Computed values

At the a collision-limit estimate on PBE0-D3(BJ) level, the gas-phase reaction SnCl3(acac) → SnCl3 + acac (acac: acetylacetonato) (remark: not checked against measurements) shows a log10 of an upper bound on the high-pressure rate constant in s⁻¹ (200 °C) of -11.6, a log10 of an upper bound on the high-pressure rate constant in s⁻¹ (300 °C) of -6.0 and a log10 of an upper bound on the high-pressure rate constant in s⁻¹ (400 °C) of -2.1. At the PBEsol with a finer k-mesh on r²SCAN+rVV10 geometries level, a shorted capacitor of wurtzite AlN (0001) between B-ended TiB2(0001) electrodes (8 cation planes thick, AlB2-type TiB2 strained to fit the film, abrupt single-domain model) (remark: the same calculation in r2SCAN+rVV10 missed its lab check; includes any change in the interface's bonding) shows a change in the electron barrier on polarization switching (pointing away from the electrode minus toward it) of -1.22 eV. According to HSE06-D3(BJ)//r²SCAN+rVV10, the reaction O-[C6H15Si]* + Hf(NMe2)4 → O-Hf(NMe2)3* + [C6H15Si]NMe2 (Hf(NMe2)4 = tetrakis(dimethylamido)hafnium) at a full inhibitor layer of butyl(dimethylamino)dimethylsilane (bound by SiMe2(nBu)(NMe2) + H* → SiC6H15* + C2H7N; 2.1 per nm²), less one molecule per cell, on amorphous SiO2 film surface with an areal OH density of 4.1/nm² (A = 1.45 nm² per cell) (remark: not checked against measurements; an unconfirmed saddle; one patch of a glass that a learned potential made; the slab has a lower form) has a transition-state energy (relative to the separated reactants) of 0.95 eV and an activation barrier (from the adsorbed state) of 2.15 eV. According to transition-state theory on optB88-vdW//r²SCAN+rVV10, the reaction C3H9Si* + H2 → C3H10Si + H* at a full inhibitor layer of (diethylamino)trimethylsilane (bound by SiMe3(NEt2) + H* → SiC3H9* + C4H11N; 2.7 per nm²) on amorphous Al2O3 film surface with an areal OH density of 7.2/nm² (1.11 nm² surface unit cell, gas-phase pressure of 10 Pa) (remark: r2SCAN+rVV10 missed its lab check on layers' densities and losses; one patch of a glass that a learned potential made; the slab has a lower form; with estimated vibrations) has a log10 of the rate constant of the reaction from the adsorbed state in s⁻¹ (250 °C) of -12.1. At the r²SCAN+rVV10 level, oxygen-deficient Al-doped rutile TiO2 (2 Ti-site Al and 1 O vacancy in 16 f.u.) (epitaxial (100) film at a biaxial strain of +1%, most stable of the arrangements tested, P1 structure, in the ideal rutile frame) (remark: not checked against measurements; the rutile cell can't hold a distortion that may lower it) shows a lattice constant a of 4.515 Å, a lattice constant b of 4.614 Å, a lattice constant c of 2.970 Å, a volume per formula unit of 30.94 Å³ and a largest deviation of a cell angle from 90° of 1.1 degrees. According to PBEsol ΔSCF on HSE06 geometries, an O atom (bonded to 1 P at 1.61 Å and 1 Si at 1.61 Å with an angle of 173°; bonded to the added P; 3.8 Å into the amorphous SiO2 from the interface) at a Si dangling bond (backed by three O) with P in place of the Si (charge 0; 3.1 Å into the amorphous SiO2 from the interface) in a stack of SiO2-covered Si(001) (remark: atoms' shifts narrowly missed their lab check; one small model of the interface) has a core-level O 1s binding-energy shift (relative to the mean line inside the amorphous SiO2 without the defect) of -0.13 eV, an initial-state part of the O 1s shift (relative to the mean line inside the amorphous SiO2 without the defect) of 0.27 eV and a final-state (screening) part of the O 1s shift (relative to the mean line inside the amorphous SiO2 without the defect) of -0.40 eV. At the ωB97M-V/C-PCM//B3LYP-D4 level, the aqueous cleavage of the Si-O bond of SiF3-OSiF3 (a cluster model of SiO2) by HF2⁻ (3 further explicit waters, etchant at 1 mol/L, associative path) (remark: this method missed its lab check; no saddle was found, so a constrained structure stands in for it) shows a Gibbs energy of the first transition state relative to the separated reactants (Si-O forms and H transfer, 25 °C) of 59.3 kJ/mol. At the harmonic transition-state theory on r²SCAN+rVV10//rev-vdW-DF2 level, splitting of chemisorbed SiFI2 into adsorbed SiFI and an iodine adatom on Si-terminated TaSi2(10-12) (remark: the same calculation in rev-vdW-DF2 missed its lab check on barriers; the surface itself rearranges) shows a log10 of the backward rate constant in s⁻¹ (300 °C, per site at unit coverages) of 8.1. At the r²SCAN+rVV10//rev-vdW-DF2 level, SiH adsorbed on Ru(0001) (remark: the same calculation in rev-vdW-DF2 missed its lab check) shows a formation energy (against SiH4(g) and H2(g)) of -1.77 eV. According to ωB97M-V without VV10//ωB97X-D3(BJ), gaseous HfCl(OEt) (name: chloro(ethoxo)hafnium) (remark: not checked against measurements; the spin-orbit correction may lower a closed shell slightly too much) has a mean static electronic polarizability of 16.2 Å³. At the optB88-vdW//rev-vdW-DF2 level, CH3NCH2* → CH3NCH* + H* on Al/Sc-terminated Al3Sc(111) (remark: not checked against measurements) shows a reaction energy (each species adsorbed separately) of 0.07 eV. At the r2SCAN level, gallium arsenide (GaAs) (F-43m) (constant hydrostatic P = −2 GPa, tension ∥ [111], other σij relaxed, σ and ε referenced to the state under P alone) shows a lowest phonon frequency (over a small supercell's wavevectors without the translations, negative if imaginary, at 12.5% tensile strain) of 2.06 THz. At the transition-state theory on rev-vdW-DF2//r²SCAN+rVV10 level, the reaction O-H* + Ru(tmm)(CO)3 → O-Ru(CO)3(tmm·H)* (Ru(tmm)(CO)3 = tricarbonyl(trimethylenemethane)ruthenium) at a full inhibitor layer of (dimethylamino)trimethylsilane (bound by SiMe3(NMe2) + H* → SiC3H9* + C2H7N; 2.5 per nm²) on amorphous HfO2 with 6.7 OH per nm² (1.19 nm² cell, gas at 10 Pa) (remark: not checked against measurements; from a constrained structure, not a true saddle; one patch of a glass that a learned potential made; the product can fall back, so it assumes a further step that takes 1 s; with estimated vibrations) shows a log10 of the net rate per site in s⁻¹, ignoring competing reactions (150 °C) of -25.2, a log10 of the net rate per site in s⁻¹, ignoring competing reactions (250 °C) of -23.2 and a log10 of the net rate per site in s⁻¹, ignoring competing reactions (350 °C) of -21.8. According to LAK + Landauer transport, the C49 ZrSi2(001) / 7.3 O atoms per nm² / C49 ZrSi2(001) junction (listed from the bottom up, close-packed rows parallel) (remark: the same calculation in r2SCAN missed its lab check on sharp joins of pure metals; an idealized interface; may not be converged; a lower structure may exist) has a specific resistance of 6.35 fΩ m², a mean electron reflection probability of 70.3 % and a Landauer conductance per area of 0.1106 ×10¹⁵ S/m². According to r²SCAN+rVV10, P42/nmc tetragonal Hf0.5Zr0.5O2, Ba on 3.12% of cation sites, compensating O vacancies on 1.56% of O sites (film constrained in plane to the (001) net of the polar phase, biaxially strained by +1%, own lowest-energy orientation, alloy modeled by one Zr16Hf15BaO63 SQS) (remark: the tetragonal cell is distorted, and is tetragonal only on average) has a density of 7.929 g/cm³ and an effective polar phonon frequency of 219 cm-1. At the rev-vdW-DF2 level, the reaction cyclo[CH(SiH3)CHCHCHCH]* → (Cp)* + SiH3* on Si-terminated Mo3Si(110) shows a Si-C distance in the transition state (breaking bond) of 2.47 Å, a magnitude of the transition state's imaginary frequency (rigid slab) of 111 cm-1, a net Bader charge on the adsorbate in the transition state of -0.65 e and a zero-point correction to the forward barrier of -0.03 eV. At the transition-state theory on r²SCAN+rVV10 level, the reaction Si-N + HF → Si-F + H-N of one molecule with one Si-N bond in a-SiCN:H with 39 at.% H (modeled as Si36N22C28H54) (one representative bond, d(Si–N) = 1.72 Å, attacked Si bound to 3 N + 1 C, leaving N to 1 H + 2 Si, angles to the bond at N = 118°, 128°) (remark: not checked against measurements; the glass is a bond-switching model; other bonds change too; the highest of 3 saddles; rough, as the saddle's unstable mode wasn't resolved; a higher saddle may lie on the way; no tunnelling or back reaction) shows a log10 of the prefactor in s⁻¹ (including the zero-point term, 25 °C) of 10.3, a log10 of the rate constant in s⁻¹ (once the molecule is beside the bond, 400 °C) of 3.1, a log10 of the rate per bond in s⁻¹ (in equilibrium with the gas at 1 bar, 400 °C) of -0.6, a log10 of the prefactor in s⁻¹ (including the zero-point term, 400 °C) of 10.7, a log10 of the rate constant in s⁻¹ (once the molecule is beside the bond, 900 °C) of 6.4 and a log10 of the rate per bond in s⁻¹ (in equilibrium with the gas at 1 bar, 900 °C) of 1.7. According to r²SCAN with spin–orbit coupling + Boltzmann transport with a constant mean free path, iodine (I) (Immm) (relaxed using the r2SCAN functional, a the shortest axis and c the longest) (remark: not checked against measurements; without dispersion, so weakly bound layers or chains may lie too far apart; the lattice has imaginary phonons at 295 K in one or more functionals) has a transverse orbital magnetoresistance Δρ/ρ (averaged over three axes, with field times mean free path at 100 T nm) of 0.11 %, a transverse orbital magnetoresistance Δρ/ρ (averaged over three axes, with field times mean free path at 1000 T nm) of 8.8 %, a longitudinal orbital magnetoresistance Δρ/ρ (averaged over three axes, with field times mean free path at 100 T nm) of 0.093 % and a longitudinal orbital magnetoresistance Δρ/ρ (averaged over three axes, with field times mean free path at 1000 T nm) of 6.1 %. At the r²SCAN+rVV10//rev-vdW-DF2 level, decomposition of adsorbed W(CH3)3(CH) to adsorbed W(CH3)2(CH) and adsorbed CH3 on the W(110) surface (remark: this method puts whole depositions too far uphill) shows a reaction energy (each species adsorbed separately) of -0.81 eV. At the PBE0-D3(BJ)//ωB97X-D3(BJ) level, fragmentation of a free BaI molecule into atomic barium and the I⁻ anion upon electron capture (remark: not checked against measurements; the neutral has a lower form) shows a thermochemical threshold energy at 0 K of 0.44 eV. At the r²SCAN+rVV10//rev-vdW-DF2 level, the reaction AlH2(acac)* → AlH(acac)* + H* on Ir(111) (acac: acetylacetonate) (remark: the same calculation in rev-vdW-DF2 missed its lab check) shows an energy of the transition state relative to the gas-phase reactant of -4.36 eV. According to rev-vdW-DF2, the Langmuir–Hinshelwood step Mo(CO)6* + O* → Mo(CO)5* + CO2* on the (110) surface of Mo precovered with 9.1 O per nm² (in-plane cell area 1.75 nm²) (remark: this method missed its lab check on clean surfaces' barriers; the barrier may be too high, as the path starts above the reactants' lowest state; the saddle has no imaginary mode on a rigid slab; the clean surface's cell may differ in width) has an energy of the transition state less that on the clean surface, both relative to the gas of 2.50 eV. According to r2SCAN, As substituting for In at the I1 intrinsic stacking fault on (0001) in indium nitride (InN) (P6_3mc) (defect charge of 0) (remark: not checked against measurements; the reference site may not be converged; the charge may not stay on the guest) has a segregation energy (on the site nearest the fault plane, negative if bound) of -0.057 eV, a segregation energy (on the lowest site near the fault, negative if bound) of -0.067 eV and a change in the fault energy per 1% of sites (estimated for a dilute random solution) of -0.7 mJ/m². At the optB88-vdW//r²SCAN+rVV10 level, an inhibitor layer of 1,2,4-triazole (bound by triazole → C2H2N3* + ½ H2) on bare Cu(111) (1.48 nm² cell) (remark: r2SCAN+rVV10 missed its lab check on layers' densities and losses) shows a reaction energy per added molecule (from 0 to 0.7 per nm²) of -0.74 eV, a reaction energy per added molecule (from 0.7 to 1.3 per nm²) of -0.80 eV, a reaction energy per added molecule (from 1.3 to 2 per nm²) of -0.82 eV, a reaction energy per added molecule (from 2 to 2.7 per nm²) of -0.81 eV, a reaction energy per added molecule (from 2.7 to 3.4 per nm²) of -0.82 eV and a reaction energy per added molecule (from 3.4 to 4 per nm²) of -0.88 eV. At the RPBE//r²SCAN+rVV10 level, the reaction O2 → O* + O* (dissociative adsorption) on clean Rh(111) (A = 0.99 nm² per surface cell) (remark: r2SCAN+rVV10 missed its lab check on barriers; its electronic state is in doubt; r2SCAN+rVV10's magnetism here may be an artefact) shows an activation barrier (from the adsorbed state) of 0.12 eV, a transition-state energy (relative to the separated reactants) of -0.77 eV and a reverse barrier of 2.59 eV. At the B3LYP-D4/C-PCM level, the second transition state in the aqueous cleavage of the Si-O bond of SiF3-OSi(OH)3 (a cluster model of SiO2) by H2PO4⁻ (3 further explicit waters, etchant at 1 mol/L, associative path; at this point: Si-O forms) shows a Si-O distance (bond to the leaving group) of 1.673 Å, a magnitude of the imaginary frequency of 80 cm-1, a Si-O distance (forming bond) of 2.799 Å and an angle between the forming bond and the bond to the leaving group of 78 degrees. At the RPBE on r²SCAN geometries level, Ru at the N position (Ru_{N}) in diniobium nitride (Nb2N) (P-31m) (most stable of the symmetry-inequivalent sites, chemical-potential limits from the pure elements or the onset of spontaneous vacancies, other compounds neglected) (remark: not checked against measurements) shows a solution energy (Nb-rich, Ru from bulk Ru) of 3.71 eV and a solution energy (N-rich, Ru from bulk Ru) of 6.15 eV. At the PBEsol on r²SCAN+rVV10 geometries level, a free-standing (101) slab of polar orthorhombic (Pca21) Hf0.5Zr0.5O2 with 8 cation layers (alternating hafnium and zirconium planes, polar c axis, lattice relaxed in the film plane, areas taken as cut, both faces bare and named by the polarization as cut) (remark: not checked against measurements; the film left that phase as it relaxed, and what it became depends on the search) shows an excess energy per surface area (mean of both faces, relative to the crystal) of 1.086 J/m², an energy relative to the bulk monoclinic (P21/c) phase of 367.0 meV per cation and a vacuum level at the polarization's positive face minus that at its negative face of 0.18 eV. According to ωB97M-V//ωB97X-D3(BJ), the gas-phase dissociative ionization e⁻ + Se(OH)(OEt) → Se(OEt) + OH⁺ + 2 e⁻ (remark: not checked against measurements) has a thermochemical threshold energy at 0 K of 15.82 eV. At the r2SCAN level, H_{i} migration in zirconium carbide (ZrC) (Fm-3m) (rate-limiting transition state for 3D diffusion, H with 4 C and 4 Zr neighbors) shows a shortest H-C distance of 1.85 Å, a shortest H-Zr distance of 2.03 Å, a distance of H from the nearest ideal C site of 1.85 Å and a length of H's hop of 0.96 Å. At the RPBE on r²SCAN geometries level, Co at the Mo position (Co_{Mo}) in molybdenum phosphide (MoP) (P-6m2) (remark: not checked against measurements) shows a solution energy (against bulk Co and bulk Mo) of 1.44 eV. At the B3LYP-D4/C-PCM level, the second intermediate in the aqueous cleavage of the Si-O bond of Si(NH2)3-OSiH3 (a cluster model of silicon oxynitride) by HF (3 further explicit waters, etchant at 1 mol/L, associative path; at this point: adduct) shows a Si-O distance (bond to the leaving group) of 1.667 Å.